DFT results

Formula  Space group  System  Functional  Result
tetragonal Hf2TiNbN4(100)  I-4m2, tetragonal  11.0 Å thin film  r²SCAN  surface energy per unit area 1.48 J/m²
YSiTe3  -  neutral antisite Si on the Te sublattice in a sheet, 40 atoms per supercell  HSE  valence band maximum below the vacuum level 6.04 eV
TaAu5  -  (10-10) film, about 13 Å thick ({11-20} on the underlying hexagonal axes), with Hg for the outermost Au  GGA-PBEsol  density of states N(E) averaged over approximately EF ± 0.2 eV 0.553 states/eV per atom
trigonal NiAuAgIn2(11-20)  P3m1, trigonal  4.4 Å thin film  HISS  computed band-gap energy 0.00 eV